Calculated properties

- Si, Sn_Si-Cr_i associate: hybrid DFT (HSE06) complex binding energy for p-type limit, EF = Ev (positive = bound) 0.05 eV, complex binding energy for EF = Ev + Eg/2 (positive = bound) 0.05 eV, complex binding energy for n-type limit, EF = Ec (positive = bound) 0.05 eV, complex binding energy for neutral defects (positive = bound) 0.05 eV